First-principles data

At the DFT-HSE06 level, the (100) face of HfZrMo [No. 107] (8.4 Å slab) (remark: doubtful: it includes the strain energy of another functional's geometry) shows a surface energy per unit area of 2.07 J m⁻².

At the DFT-HSE06 level, Cl replacing Se (site 2 of 3) in Pb3SnSSe3 [No. 25] (1 out of 12) (remark: doubtful: the cells may differ in a second way, such as a distortion that only some of them made, so their differences needn't come from the stated change) shows a substitution energy of -0.01 eV.

According to AM05+U, Ga replacing Mg (site 1 of 2) in Mg2SiO4 [No. 164] (1 out of 12) has a total spin magnetic moment of the cell of 0.998 μ_B and a maximum site-projected spin moment of 0.466 μ_B.

According to DFT-HSE06, the (110) face of ScCuSnS3 [No. 36] (10.8 Å slab) has an EA of 3.38 eV.

According to vdW-DF, the (10-10) surface of Sc3Ru2Ir [P-3m1] (11.7 Å film) (remark: doubtful: it includes the strain energy of another functional's geometry) has a surface energy per unit area of 2.12 J m⁻².

At the EV93 level, the (101) face of LiYS2 [No. 141] (9.7 Å slab) shows an EA of 2.79 eV.

At the LAK level, SrSbO3 [No. 12] (remark: doubtful) shows a hole conductivity effective mass (directional harmonic mean) of 0.862 m_e.

According to DFT-r2SCAN, the (0001) face of Fe3Pt [No. 166] (3.4 Å slab) (remark: doubtful: it includes the strain energy of another functional's geometry) has a surface energy per unit area of 2.12 J m⁻².

According to DFT-HSE06, a (0001)-oriented slab of Zr3In (roughly 10 Å in thickness, outermost In sites occupied by Sn) has a WF of 4.09 eV.

According to r2SCAN-L, Pb replacing Al in WAlO4 [No. 12] (1 out of 6) has a total spin magnetic moment of the cell of 1 μ_B and a maximum site-projected spin moment of 0.799 μ_B.

According to DFT-r2SCAN, a (11-20)-oriented slab of BaZnGe (roughly 9 Å in thickness, outermost Ba sites occupied by Ca) has an EA of 3.78 eV.

According to DFT-r2SCAN, Ta3Au2 [I4/mmm] has a Debye temperature derived from elastic moduli of 261.8 K.

Experiment gives VPt3 (phase not stated) an ordered moment of 1 μB (for V, 1.7 K, atomically ordered). At the AM05 level, L12 VPt3 shows an average DOS within approximately ±0.4 eV of the Fermi level of 1.034 states/eV per atom, a spin polarization near the Fermi level of 65.52 % and a maximum site-projected spin moment of 1.366 μ_B.

At the MEAM (force field) level, the (100) face of Pt3Cu4 [No. 139] (5.5 Å slab) shows a surface energy per unit area of 1.54 J m⁻².

At the mBEEF level, the (001) surface of HfCoAl2 [Cmcm] (16.5 Å film) shows an average DOS within approximately ±0.2 eV of the Fermi level of 0.430 states/eV per atom.

According to DFT-r2SCAN, the (100) face of IrCuZnGa [No. 119] (7.6 Å slab) has an average DOS within approximately ±0.2 eV of the Fermi level of 0.375 states/eV per atom.

At the SevenNet-0 (machine-learned potential) level, a neutral Sb vacancy (site 1 of 3) in In7P4Sb3 [No. 1] (28-atom cell, μi = μi(pure element)) shows an energy of formation of 1.21 eV.

According to DFT-r2SCAN, LiCd2La3Pd3 [No. 38] has a computed bandgap energy of 0.00 eV.

According to DFT-HSE06, the (11-20) face of LiLuSTe [No. 156] (10.2 Å slab) has a surface energy per unit area of 0.58 J m⁻².

At the r2SCAN+D3(BJ) level, Bi replacing Zr in ZrPdSi [No. 62] (12.5% Bi-doped) shows a computed ε(lowest unoccupied) − ε(highest occupied) of 0.000 eV.

At the DFT-r2SCAN level, the (10-10) face of Mg3IrGa3Ge2 [No. 189] (5.9 Å slab) shows a computed bandgap energy of 0.00 eV.

According to HSE12s, Cs2RbI3 [No. 71] has a computed bandgap energy of 4.80 eV.

According to DFT-PBEsol, the (110) face of Fe4PtNi [No. 47] (6.2 Å slab) (remark: doubtful) has a surface energy per unit area of 2.29 J m⁻².

At the DFT (LDA) level, CoAg2Cu3 [No. 164] shows a computed bandgap energy of 0.00 eV.

According to DFT (LDA), Y4SiPSe2 [No. 10] (remark: doubtful: it includes the strain energy of another functional's geometry) has a formation energy from the elements of -1.64 eV atom⁻¹.

According to DFT-r2SCAN, Ti2Co3IrPt2 [No. 12] (remark: doubtful) has a net spin moment of 0.45 μ_B/atom.

At the TASK level, D03 Mg3Pr (remark: doubtful) shows an average DOS within approximately ±0.2 eV of the Fermi level of 1.152 states/eV per atom, a Fermi velocity averaged over the Fermi surface of 1.731 10⁵ m/s and a spin polarization near the Fermi level of 76.09 %.

At the DFT-PBEsol level, TaNi [No. 129] (remark: without LO-TO splitting) shows a highest optical phonon frequency at Γ of 226 cm-1.

At the DFT-PBEsol level, Bi substituting for Te (next to 2 Cu and 2 Zr) in Cu2ZrTe3 [C2/m] (1 in 12) (remark: doubtful: it relaxed to a cell whose proportions differ from the given one's by over 8%) shows an average DOS within approximately ±0.4 eV of the Fermi level of 0.254 states/eV per atom.

According to DFT-r2SCAN, Pd7SeTe8 [No. 156] (small pair separation) has a shortest Se···Se pair distance d_min of 3.195 Å.

At the rev-vdW-DF2 level, Ga replacing In (11-fold site) in Sc3Ni2In4 [No. 174] (1 out of 12) (remark: doubtful: it includes the strain energy of another functional's geometry) shows a substitution energy of -0.40 eV.

According to DFT-HSE06, the neutral Co self-interstitial in Co2Al2Ge [No. 164] (30 atoms per supercell) has an average DOS within approximately ±0.4 eV of the Fermi level of 0.302 states/eV per atom.